Computed values

HfAl2Si (hafnium aluminum silicide) (I-4m2) by r²SCAN => net magnetic moment μ 0.0 μB per atom